Simulation summary

hybrid DFT (HSE06) run on Sr3CuPtO6 (C2/c), chromium replacing platinum, 1/4 substitution (remark: not the ground state; doubtful) finished: computed widest gap near the Fermi level = 2.304 eV